Simulation summary

formula  symmetry  theory  MLIP-relaxed volume [A^3/atom]  formation energy E_f from a purely MLIP-based relaxation [eV per atom]  ΔE_hull from MLFF-only structural relaxation [meV per atom]
Mo-Ru-Zn compound MoRuZn  P-3m1  a learned potential, which relaxed it where DFT didn't  14.51  0.044  132
RbTlC4O4  C2/m  a learned potential, which relaxed it where DFT didn't  16.58  -0.831  340
Ni4PtGaAs  P4/mmm  a learned potential, which relaxed it where DFT didn't  12.70  -0.398  -1
Ba-Pd-Ag compound Ba2Pd3Ag  P6_3/mmc  a learned potential, which relaxed it where DFT didn't  21.79  -0.520  38
Na2AuPS4  C2  a learned potential, which relaxed it where DFT didn't  22.24  -0.702  58
Ba3N4  Immm  a learned potential, which relaxed it where DFT didn't  23.24  -0.467  38
sodium copper hydride (Na2CuH4)  I4/mmm  a learned potential, which relaxed it where DFT didn't  10.07  -0.013  147
Hf2NI2  P-3m1  a learned potential, which relaxed it where DFT didn't  21.59  -1.128  209
tantalum niobium rhodium hydride (TaNbRhH2)  P4/nmm  a learned potential, which relaxed it where DFT didn't  10.75  -0.313  38
zirconium tantalum boride (Zr2TaB)  Cmcm  a learned potential, which relaxed it where DFT didn't  17.03  -0.340  96
Bi2Ni8S5  P1  a learned potential, which relaxed it where DFT didn't  15.62  -0.306  72
Li-Ca-Sn compound Li4Ca3Sn4  Immm  a learned potential, which relaxed it where DFT didn't  23.94  -0.524  60
K-Rh-Pb-Bi compound KRh2PbBi  P4/nmm  a learned potential, which relaxed it where DFT didn't  24.78  -0.125  95
CaTeBrF  P4/nmm  a learned potential, which relaxed it where DFT didn't  23.70  -2.436  56
magnesium iridium germanide (Mg2Ir3Ge)  P6_3/mmc  a learned potential, which relaxed it where DFT didn't  15.79  -0.342  26
Y2MgSb2Te3  I4/mmm  a learned potential, which relaxed it where DFT didn't  27.29  -1.188  60